First-principles data

With HSE06+D3(BJ), we obtain for As(Se) (3-fold site) in trigonal BiSb₅Se₂Te₇ (P3m1) (1 in 6) (remark: doubtful: it includes the strain energy of another functional's geometry) a substitution energy E_sub of 0.79 eV.
Calculations on a (0 0 1) slab of cubic PtPS (P2₁3) (8.7 Å film) with MS-B86bl yield a vacuum work function of 5.18 eV.
Calculations on monoclinic CuI₂Br (P2₁/m) with r2SCAN yield an E_form of -0.37 eV per atom.
Calculations on monoclinic NiIr₄ (C2/m) with SevenNet-l3i5 (machine-learned potential) yield a volume of 14.1 A^3/atom.